[RPBE] Y2CdSe4 (Fd-3m): conduction-band effective mass = 0.17 mₑ
[MS2] trigonal WMoSe2Te2 (P3m1), +1% biaxial strain in the (0001) plane (remark: doubtful): conduction-band effective mass = 0.58 mₑ
[GGA-PBE] Sc2GaAl3N6 (C2/m): conduction-band effective mass = 0.45 mₑ
[GGA-PBEsol] rhombohedral InGa2N3 (R3): conduction-band effective mass = 0.10 mₑ
[DFT-LDA] tetragonal In4P3As (I-42m): conduction-band effective mass = 0.03 mₑ
[r²SCAN] orthorhombic Na4SeSO8 (F222), -2.4% uniaxial strain along [100]: conduction-band effective mass = 0.64 mₑ
[GGA-PBE] monoclinic Ag3PO4 (silver phosphate) (C2/c), +2% biaxial strain in the (010) plane: conduction-band effective mass = 0.59 mₑ
[r²SCAN] InAlN2 (P3m1): conduction-band effective mass = 0.17 mₑ